Simulation summary

- CoAgAl3 (space group P3m1): EAM (force field) lowest optical phonon at the zone centre (negative if imaginary) 84.81 cm⁻¹